With r2SCAN+U+rVV10, we obtain for RbVWBr₆ [P-6m2] a largest atomic moment of 2.51 μB, a magnetisation of 0.00 T and a lead of parallel spins over the best other order of -138 meV per magnetic atom.
Calculations on KCrCoP₂ [I-4m2] with r²SCAN yield a largest atomic moment of 2.15 μB, a magnetisation of 0.00 T, a size of the spin polarisation at Fermi level of 0.0 % and a lead of parallel spins over the best other order of -8 meV per magnetic atom.
With r2SCAN+U, we obtain for Li2AlMoO4 [P2/c] a largest atomic moment of 1.64 μB, a magnetisation of 0.00 T and a lead of parallel spins over the best other order of -737 meV per magnetic atom.
With r²SCAN, we obtain for Co₃MnFeSe₄ [P-42m] a largest atomic moment of 3.98 μB, a magnetisation of 0.40 T, a size of the spin polarisation at Fermi level of 100 % and a lead of parallel spins over the best other order of -95 meV per magnetic atom.